| Crystal | Symmetry | Case | Theory | Remark | Result |
|---|---|---|---|---|---|
| cubic InCu4Dy | F-43m, No. 216 | Ag atom occupying an In lattice site (Ag_In), substituted fraction x = 1/4 | PET-OMat-S (machine-learned potential) | - | ΔE_sub 0.06 eV |
| tetragonal InNi2U2 | P4/mbm, No. 127 | (100) surface plane, 3.7 Å thin film | PBEsol | - | workfunction 3.62 eV |
| RuPt12Pd3 | P4/mmm | neutral Pt vacancy (site 4 of 5), 32-atom cell, from the pure elements | PBEsol | - | defect formation energy 1.29 eV |
| tetragonal InZn4Pt3La2 | P-4m2, No. 115 | neutral Pt on the Zn site (Pt_Zn) (site 2 of 3), supercell size: 30 atoms, reference: pure elements | r2SCAN | - | defect formation energy -0.14 eV |
| monoclinic In4P3As | Pm, No. 6 | Si atom occupying an In lattice site (Si_In) (site 1 of 8), substituted fraction x = 1/16 | PBEsol | doubtful: the moment doesn't fit the electron count, so bands are partly filled on this k-mesh | total spin magnetic moment of the cell 0.552 μB; largest local magnetic moment (spin contribution) 0.060 μB |
| Sc2Cu4Ga3Al | P-4m2 | Ge substituting for Al, 1 in 4 | r2SCAN | - | ΔE_sub 0.23 eV |
| tetragonal ZnCuHf4 | P4/mmm, No. 123 | (110) surface plane, 4.5 Å thin film | TM | - | density of electronic states g(E) within roughly 0.2 eV on either side of the Fermi level 1.315 states/eV per atom |
| ZrRu2Si2 | - | (100) film, about 8 Å thick (on the ordered crystal's own axes), with Pd for the outermost Ru | PBEsol | - | mean nearest-neighbour distance 2.434 Å; height difference Δz between the highest and lowest atoms 6.234 Å; nearest-neighbor distance between a substituted site and the rest of the film 2.332 Å |